We ran transition-state theory on HSE06-D3(BJ)//r2SCAN+rVV10 on Mo(CO)6 adsorbed on a full inhibitor layer of HCOOH (bound by HCOOH + OH* → CHO2* + H2O; 4.1 per nm²), less one molecule per cell, on amorphous SiO2 with 4.1 OH per nm² (1.45 nm² cell) (remark: not checked against measurements; one patch of a glass that a learned potential made; the slab has a lower form; with estimated vibrations) and found that its kB T² d ln k_des/dT for molecular desorption at 250 °C is 0.67 eV, its log10 of the molecular desorption rate constant in s⁻¹ at 150 °C is 8.4, its log10 of the molecular desorption rate constant in s⁻¹ at 250 °C is 9.9 and its log10 of the molecular desorption rate constant in s⁻¹ at 350 °C is 11.0.